Compound, Space group, Case, Functional, Remark, Result, measured
ScGa5N6, Cm, -, DFT (PBEsol), -, volume 12 Å³/atom, -
MgCr4O8, F-43m, spins antiparallel between neighbouring (001) planes, DFT (PBEsol), doubtful, density of states within about 0.4 eV of the Fermi level 0.628 states/eV per atom, -
Fe5Co3, Cmmm, biaxially strained by -1.5% in the (001) plane, SevenNet-0 (machine-learned potential), -, volume 11 Å³/atom, -
δ2-MoN, -, "+2.4% [0001] uniaxial strain, lateral dimensions fixed", DFT-LDA, -, "density of states within about 0.2 eV of the Fermi level 0.487 states/eV per atom; mean Fermi velocity 6.815 10⁵ m/s; energy relative to the unstrained cell 14.02 meV/atom; uniaxial stress, positive in tension 18.74 GPa", -
SiO2, Ima2, -, r2SCAN meta-GGA, doubtful, hole mass (harmonic mean over directions) 3.663 m_e, -
PbHg3Se2Te2, Cm, -, GLLB-SC, -, hole mass (harmonic mean over directions) 0.761 m_e, -
Y2CoAl8, P4/mmm, -, r²SCAN+rVV10, -, lowest optical phonon at the zone centre (negative if imaginary) 115.7 cm⁻¹, -
Ag4PdCuSn2, Pm, biaxially strained by +1.5% in the (001) plane, r2SCAN meta-GGA, -, density of states within about 0.2 eV of the Fermi level 0.290 states/eV per atom, -
AlBNSb, Pmm2, -, PBE+D3(BJ), -, lattice constant a 2.839 Å; lattice constant b 5.444 Å; lattice constant c 8.077 Å; density 4.617 g/cm³; mean distance to the nearest neighbour 1.768 Å; shortest distance from B to its first shell of neighbours 1.337 Å, -
gamma-Fe, -, -, DFT (PBE), not the ground state, magnetic moment 1.0 μB/atom, "Fe (fcc, Fm-3m): saturation moment per atom = 2.5 μB (film, metastable fcc, epitaxial, high-spin, lattice constant 3.65 A)"
LiY2ZnIn2, P-6m2, -, DFT (PBE), -, volume 23 Å³/atom, -
Al3PSb2, I4/mmm, -, r²SCAN+rVV10, -, density of states within about 0.2 eV of the Fermi level 0.430 states/eV per atom, -